Simulation summary

Task: estimate the Meep, on r2SCAN result for Hf2Fe3Si in No. 194.
Answer: extinction ratio of the wire grid at 248 nm 27.9 dB and TM transmittance of the wire-grid polarizer at 248 nm 45 %

Task: estimate the Meep, on r2SCAN with the gap of HSE06 result for Cs2GeTe3O12 in No. 166.
Answer: extinction ratio of the wire grid at 248 nm 4.6 dB and TM transmittance of the wire-grid polarizer at 248 nm 80 %

Task: estimate the Meep, on r2SCAN+U with the gap of HSE06 result for spinel MnFe2O4 in No. 227.
Answer: extinction ratio of the wire grid at 248 nm 10.7 dB and TM transmittance of the wire-grid polarizer at 248 nm 52 %

Q: What does Meep, on r2SCAN+U with the gap of HSE06 give for GeVO4 in No. 65?
A: The extinction ratio of the wire grid at 248 nm is 31.9 dB and the TM transmittance of the wire-grid polarizer at 248 nm is 45 %.

Task: estimate the Meep, on r2SCAN result for RuTaO4 in Cmmm.
Answer: extinction ratio of the wire grid at 248 nm 20.7 dB and TM transmittance of the wire-grid polarizer at 248 nm 53 %